Task: estimate the PBEsol result for Si substituting for Ti at the asymmetric 82° grain boundary (-1 3 -2)/(-1 0 1) in C54 TiSi2 (lowest arrangement found, 2.48 antisite atoms per nm², with a the shortest axis and c the longest) (remark: not checked against measurements).
Answer: segregation energy from a substitutional site in bulk TiSi2 (negative if bound) (mean per antisite atom) -1.86 eV

Q: What does r2SCAN ΔSCF on HSE06 geometries give for an O atom (bonded to 2 Si at 1.59 to 1.72 Å with an angle of 130°; 2.3 Å from the defect's centre; 1.2 Å into the amorphous SiO2 from the interface) at interstitial H (charge -1; 0.1 Å into the Si from the interface) in a stack of SiO2 on Si(110) (remark: atoms' shifts narrowly missed their lab check; one small model of the interface)?
A: The core-level O 1s binding-energy shift (relative to the mean line inside the amorphous SiO2 without the defect) is -2.29 eV.

Q: What does r2SCAN+rVV10 give for Gd,Ta-codoped polar orthorhombic ZrO2 (Pca2₁) with 3.12% Gd and 3.12% Ta on the cation sites (stress-free, one quasi-random Zr30GdTaO64 cell, uniform polarization reversal with the polar and spacer layers swapping roles)?
A: The mean travel of the anions relative to the cations is 0.575 Å and the effective charge of an anion over its travel is -1.97 e.

Task: estimate the PBEsol ΔSCF on r2SCAN+rVV10 geometries result for a Br atom (no bond to the surface; accepting 3 H bonds from O) of reacted HBr (split into Br (with no bond to the surface) and H (on O)) on amorphous Al2O3 with 7.2 OH per nm² (coverage 0.90 per nm²) (remark: its lab check passed, but had no case like this; one small patch, and a learned potential made the glass; the surface is metastable, as it has a lower form; other products may be lower).
Answer: core-level Br 3d5/2 binding energy (from the vacuum level of the adsorbate-free surface, calibrated to one measured line) 73.57 eV

Q: What does ωB97M-V/C-PCM//B3LYP-D4 give for Si–O bond cleavage in Si(OH)3-OZr(OH)3 (zirconium silicate cluster model) by OH⁻ in aqueous solution (3 further explicit waters, etchant at 1 mol/L, an alternative to the lowest path found, associative path) (remark: this method missed its lab check; the metal has fewer neighbors than in many solids, so may react far more easily than its film; the metal may hold too few waters; forms with a further bridge, which can be much lower, were left out)?
A: The Gibbs energy barrier at 25 °C (largest rise from the reactants or any minimum reached first) is 82.7 kJ/mol.

Task: estimate the transition-state theory on rev-vdW-DF2//r2SCAN+rVV10 (no better than guessing on published processes) result for the initial uptake of tricarbonyl(trimethylenemethane)ruthenium after the inhibitor 3-hexyne (100 Pa; a layer with a one-molecule gap in each cell wherever it stays) on bare C54-TiSi2(001) versus amorphous SiO2 with 4.1 OH per nm² (precursor at 10 Pa) (remark: this method missed its lab check on sticking probabilities; first steps on ideal surfaces, not a film's selectivity; one patch of a glass that a learned potential made; the limits are for a further step that takes 1 s or no time; the reference surface relaxed to a lower form; the slab has a lower form; this approach missed its lab check on selectivity; uptake on TiSi2(001) is rough).
Answer: lower limit of log10 of the uptake rate on TiSi2(001) over that on SiO2 (150 °C) 4.6, lower limit of log10 of the uptake rate on TiSi2(001) over that on SiO2 (250 °C) 0.9, lower limit of log10 of the uptake rate on TiSi2(001) over that on SiO2 (350 °C) -1.4, upper limit of log10 of the uptake rate on TiSi2(001) over that on SiO2 (150 °C) 8.7, upper limit of log10 of the uptake rate on TiSi2(001) over that on SiO2 (250 °C) 10.3 and upper limit of log10 of the uptake rate on TiSi2(001) over that on SiO2 (350 °C) 11.6

Q: What does ωB97M-V//ωB97X-D3(BJ) give for the bimolecular oxidative-addition reaction between RhH(CO)3(g) and H2O(g) producing RhH2(OH)(CO)3(g) (remark: this method missed its lab check on activation energies)?
A: The activation enthalpy at 298 K (from separated reactants, singlet path) is 156.6 kJ/mol.

Task: estimate the rev-vdW-DF2//r2SCAN+rVV10 result for an inhibitor layer of butanethiol (bound by BuSH + NH2* → C4H9S* + NH3) on amorphous Si3N4 surface with 4.3 NH2 nm⁻² and 4.3 NH nm⁻² (1.16 nm² cell) (remark: r2SCAN+rVV10 missed its lab check on layers' densities and losses; one patch of a glass that a learned potential made; the slab has a lower form; this layer may not form).
Answer: saturation coverage (until sites run out or further molecules gain over 0.5 eV less than the first) 3.4 molecules per nm²

Task: estimate the r2SCAN+rVV10 result for wurtzite AlN doped with 50% Sc on the cation sites (stress-free, one quasi-random Al24Sc24N48 cell).
Answer: effective coordination number of Al 3.9, mean bond length of Al 1.914 Å, effective coordination number of Sc 4.1, mean bond length of Sc 2.097 Å, effective coordination number of N 3.8 and mean bond length of N 1.985 Å

Q: What does LAK on r2SCAN geometries give for an O atom (bonded to 1 In, 1 Ga and 2 Zn; 2.98 Å from the defect) at interstitial H (charge +1; as a hydroxyl; nearest metals Ga at 2.4 Å, Zn at 2.5 Å, Zn at 2.7 Å, Zn at 2.8 Å and Ga at 2.9 Å) in amorphous InGaZnO4 (remark: such values missed their lab check; a learned potential made the glass; includes a lasting rearrangement of the glass)?
A: The quadrupole coupling C_Q of ¹⁷O is -2.74 MHz.

Task: estimate the optB86b-vdW on r2SCAN geometries result for rhodium diffusion by exchange with a vacancy in nickel monoaluminide (space group Pm-3m, No. 221) (on Ni's site, paired with a vacancy of Ni) (remark: the same calculation in r2SCAN missed its lab check).
Answer: activation energy of diffusion at a fixed vacancy concentration 2.90 eV

Q: What does r²SCAN give for an interstitial copper atom in monoclinic hafnia (space group P2_1/c, No. 14) (net spin 0 μB at charge +1 and 1 μB at charge 0) (remark: one charge is never the lowest (negative U); from an extrapolated curve; such values missed their lab check)?
A: The relaxation energy (charge 0, from the geometry of charge +1) is 0.95 eV and the Huang Rhys factor (charge 0, from the geometry of charge +1) is 27.

Task: estimate the CCSD(T)//ωB97X-D3(BJ) result for the gas-phase dissociative ionization e⁻ + SnH2(PMe3) → SnH(PMe3)⁺ + H + 2 e⁻ (remark: not checked against measurements).
Answer: thermochemical threshold energy at 0 K 8.60 eV

Task: estimate the r2SCAN with a full core hole result for an O atom (neighbours Ga at 1.86 Å (which has 4 O), Ga at 2.06 Å (4 O), In at 2.18 Å (6 O), In at 2.33 Å (6 O); 2.35 Å from the defect) at an O vacancy (charge 0; the missing O was bonded to 1 In and 2 Ga; nearest metals Ga at 1.6 Å, In at 1.7 Å, Ga at 2.4 Å, Zn at 2.6 Å and In at 3.4 Å) in amorphous In-Ga-Zn-O (In:Ga:Zn = 3:1:1) (1 eV broadening, energy scale calibrated to ZnO's measured peak) (remark: such values missed their lab check; a learned potential made the glass).
Answer: onset of the O K-edge absorption (where the cross-section reaches 0.25 Mb) 532.52 eV, centroid of the O K-edge absorption (over 528 to 548 eV) 538.22 eV, peak energy of the O K-edge absorption (1st of 2 peaks) 534.3 eV and peak energy of the O K-edge absorption (2nd of 2 peaks) 539.1 eV

Task: estimate the HISS result for threefold-coordinated Si atom bonded to two N and one O, close to the Si4O5N2/Si(001) interface (1.9 Å into the amorphous Si4O5N2 from interface 1, total charge 0, reaction: Si-H + NH3 → Si-NH2 + H2) (remark: one path at one site in one model; an end point may not be fully relaxed; the path dips below its start; not checked against measurements).
Answer: reaction energy (final less initial state) -0.14 eV

Q: What does r²SCAN give for an O atom (neighbours In at 2.07 Å (which has 4 O), Zn at 2.10 Å (5 O), In at 2.12 Å (5 O), In at 2.16 Å (5 O); 2.83 Å from the defect) with the most spin in its sphere at an O vacancy (charge +1; the missing O was bonded to 3 In; nearest metals In at 2.2 Å, In at 2.2 Å, In at 2.4 Å, Zn at 3.2 Å and Zn at 3.4 Å) in non-crystalline In-Zn oxide of metal composition In:Zn = 1:1 (remark: not checked against measurements; a learned potential made the glass; it may ionize in a larger cell; this form is never the stable one in HSE06)?
A: The isotropic ¹⁷O hyperfine coupling is -84.0 MHz, the principal ¹⁷O hyperfine value (smallest in size) is -68.0 MHz, the principal ¹⁷O hyperfine value (middle in size) is -69.0 MHz and the principal ¹⁷O hyperfine value (largest in size) is -115 MHz.

Q: What does rev-vdW-DF2 give for the splitting of adsorbed Ta(NH)I2 into adsorbed Ta(NH)I and one iodine adatom on the nitrogen-terminated (10-11) plane of epsilon-phase TaN (remark: this method missed its lab check)?
A: The activation barrier from the adsorbed reactant is 0.23 eV.

Q: What does transition-state theory on r2SCAN+rVV10 give for the etch step *OH + *OH → *O + H2O(g) (H2O forming from OH and a neighbouring OH; once the site has reacted with 2 HCl) on clean (100) surface of NiO (1.38 nm² cell) (remark: not checked against measurements; no Hubbard U; the initial surface may have a lower form)?
A: The log10 of the rate constant of crossing the barrier in s⁻¹ (25 °C) is -14.6, the log10 of the rate constant of crossing the barrier in s⁻¹ (250 °C) is -2.7 and the log10 of the rate constant of crossing the barrier in s⁻¹ (600 °C) is 3.7.

Task: estimate the PBEsol result for perovskite SrTiO3 ((110) film at +1% biaxial strain, space group Cc) (remark: not checked against measurements).
Answer: lowest zone-center optical phonon (20-atom cell, no LO-TO splitting) 34 cm-1 and highest zone-center optical phonon (20-atom cell, no LO-TO splitting) 810 cm-1

Task: estimate the ωB97X-D3(BJ) result for gaseous SiClI⁺ (doublet, cation of: chloroiodosilylene).
Answer: zero-point energy 0.074 eV

Q: What does r²SCAN give for (111) cleavage through a layer of substitutional Fe on Cu sites in copper (space group Fm-3m, No. 225) (4.52 Fe per nm² or 1 per 4 primitive cells of the plane, neutral cell, cut between atomic planes 2.06 Å apart)?
A: The largest atomic magnetic moment (at a rigid opening of 2.2 Å) is 3.12 μB and the largest atomic magnetic moment (rigidly separated, far apart) is 3.15 μB.

Q: What does rev-vdW-DF2 give for CF3C(O)O on the (211) surface of rhodium?
A: The net Bader charge on the adsorbate is -0.59 e, the work function change on adsorption (one adsorbate per 1.07 nm²) is 0.53 eV and the highest harmonic wavenumber of the adsorbate is 1535 cm-1.

Task: estimate the harmonic transition-state theory on optB88-vdW//rev-vdW-DF2 result for Al(CH3)I(ads) → AlI(ads) + CH3(ads) on Al3Ta(110) with Al termination (remark: the same calculation in rev-vdW-DF2 missed its lab check on barriers; the saddle has no imaginary mode on a rigid slab; the surface itself rearranges).
Answer: log10 of the forward rate constant in s⁻¹ (200 °C) 3.6, log10 of the forward rate constant in s⁻¹ (300 °C) 5.0 and log10 of the forward rate constant in s⁻¹ (400 °C) 6.1

Task: estimate the PBEsol result for interstitial fluorine diffusion in rocksalt zirconium mononitride (path: the lowest for long-range travel) (remark: not checked against measurements).
Answer: lowest principal value of the saddle's elastic dipole less the ground state's orientation average (positive if it expands the crystal) -15.2 eV, middle principal value of the saddle's elastic dipole less the ground state's orientation average (positive if it expands the crystal) 15.3 eV and highest principal value of the saddle's elastic dipole less the ground state's orientation average (positive if it expands the crystal) 19.9 eV

Task: estimate the r2SCAN-D4//PBE0-D3(BJ) result for the gas-phase reaction Ta(iBu)Cl4 → TaHCl4 + Me2C=CH2 (remark: not checked against measurements; the saddle lies below the separated products).
Answer: activation enthalpy at 298 K (one step) 80.0 kJ/mol

Q: What does r2SCAN+rVV10 give for wurtzite Al0.75Sc0.25N with Zn on 2.08% of the cation sites and Si on 2.08% of the cation sites (stress-free, one quasi-random Al34Sc12SiZnN48 cell, single domain) (remark: not checked against measurements)?
A: The elastic constant C11 is 330 GPa, the elastic constant C12 is 147 GPa, the elastic constant C13 is 129 GPa, the elastic constant C33 is 255 GPa and the elastic constant C44 is 103 GPa.

Task: estimate the r2SCAN+rVV10 result for t-Hf0.5Zr0.5O2:Sr (P42/nmc) with 3.12% Sr on the cation sublattice and 1.56% charge-compensating V_O on the O sublattice (clamped to the polar phase's (001) plane at +1% biaxial strain, in its own lowest orientation, one quasi-random Zr16Hf15SrO63 cell) (remark: the tetragonal cell is distorted, and is tetragonal only on average).
Answer: volume per cation site 34.40 Å³ and mean in-plane stress (positive if tensile) 2.1 GPa

Task: estimate the RPBE-D3//r2SCAN+rVV10 result for SiMe3(NMe2) adsorbed on hydroxylated hexagonal La2O3(0001), with 10.0 OH per nm² (coverage 0.83 per nm², intact) (remark: not checked against measurements; one of several forms of this termination; the surface is metastable, as it has a lower form).
Answer: adsorption energy (negative if bound) -0.87 eV

Q: What does ωB97M-V//ωB97X-D3(BJ) give for gas-phase ligand exchange between SiCl(CH3)3 and BH3 to form SiHCl(CH3)2 and BH2CH3?
A: The Eckart tunneling factor at the highest transition state (100 °C) is 1, the Eckart tunneling factor at the highest transition state (200 °C) is 1, the Eckart tunneling factor at the highest transition state (300 °C) is 1 and the Eckart tunneling factor at the highest transition state (400 °C) is 1.

Q: What does r²SCAN give for an O atom (bonded to 1 In, 1 Ga and 2 Zn; 2.48 Å from the defect) at interstitial H (charge -1; as H on metal; nearest metals Ga at 1.6 Å, Zn at 1.9 Å, Ga at 2.5 Å, Zn at 3.2 Å and Zn at 3.5 Å) in amorphous In-Ga-Zn oxide (In:Ga:Zn = 1:3:6) (remark: such values missed their lab check; a learned potential made the glass; usually not the lowest form at this charge)?
A: The quadrupole coupling C_Q of ¹⁷O is 3.43 MHz and the field-gradient asymmetry η is 0.60.

Q: What does ωB97X-D3(BJ) give for gaseous InH3(AsH3) (name: (arsine)trihydridoindium)?
A: The zero-point energy is 1.159 eV, the lowest harmonic wavenumber is 83 cm-1 and the highest harmonic wavenumber is 2334 cm-1.

Q: What does scalar-relativistic r2SCAN give for an isolated system of one neutral calcium atom and one neutral technetium atom (lowest electronic state found)?
A: The highest occupied orbital energy (0.25 Å apart) is -5.83 eV, the highest occupied orbital energy (0.3 Å apart) is -5.32 eV, the highest occupied orbital energy (0.35 Å apart) is -4.93 eV, the highest occupied orbital energy (0.4 Å apart) is -6.07 eV, the highest occupied orbital energy (0.45 Å apart) is -5.15 eV and the highest occupied orbital energy (0.5 Å apart) is -4.30 eV.